First-principles data

compound  system  theory  remark  harmonic wavenumber [cm-1]
(2×1) reconstruction of clean Si(001)  band of the Ge-N stretch of NH2 bonded to Ge (mixed with the wag of NH2 bonded to Ge; one mode per cell) at the reacting site after the step NH3(g) → NH2* + H* (at neighbouring atoms of two dimers in one row (bare Ge and bare Ge)), 2.4 nm² cell  rev-vdW-DF2  the product may have lower forms  546